amorphous SiO$_2$ film surface with an areal OH density of 4.1/nm², reaction O-[C4H12NSi]* + Mo(NMe2)4 → O-Mo(NMe2)3* + [C4H12NSi]NMe2 (Mo(NMe2)4 = tetrakis(dimethylamido)molybdenum) at a full inhibitor layer of bis(dimethylamino)dimethylsilane (bound by SiMe2(NMe2)2 + H* → SiC4H12N* + C2H7N; 2.1 per nm²), 1.45 nm² cell; HSE06-D3(BJ)//r2SCAN+rVV10 (remark: not checked against measurements; one patch of a glass that a learned potential made; the slab has a lower form); reaction energy from the separated reactants to the separated products 0.40 eV
amorphous HfO2 with 6.7 OH per nm², reaction C3H4F3S* + H* → CF3C2H4SH at a full inhibitor layer of CF3C2H4SH (bound by CF3C2H4SH + OH* → C3H4SF3* + H2O; 3.3 per nm²), 1.19 nm² cell; ωB97M-V//r2SCAN+rVV10 (remark: r2SCAN+rVV10 missed its lab check on layers' densities and losses; one patch of a glass that a learned potential made); reaction energy excluding product desorption 1.08 eV; reaction energy to the separated products 2.47 eV; desorption energy of the gaseous by-product 1.38 eV
clean (100) surface of TiN, reaction [C6H6N]* + WOCl4 → Cl* + [C6H6N]WOCl3 at a full inhibitor layer of aniline (bound by aniline → C6H6N* + ½ H2; 4.5 per nm²), 1.78 nm² cell; r2SCAN+rVV10 (remark: not checked against measurements; in the adsorbed product the ligand only bridges to the surface; other bonds change too); energy change of reaction from isolated reactants to adsorbed products -0.63 eV
2×1 reconstruction of Si(100) with one OH and one H coadsorbed on each dimer and OH at the same end of every dimer in a row, reaction Si-H* + MoCl5 → Si-MoCl4* + HCl, 1.18 nm² cell; optB88-vdW//r2SCAN+rVV10 (remark: not checked against measurements); energy change of reaction from isolated reactants to adsorbed products -0.48 eV; reaction energy from the separated reactants to the separated products -0.53 eV